formula	space group	method	volumetric mass density [g/cc]	mean nearest-neighbor separation [Å]	a [Å]	unit-cell edge length c [Å]	mean Al-site bond distance (CN = 12) [Å]
NiAl7	I4/mmm	DFT (r2SCAN)	3.462	2.694	3.918	15.47	2.768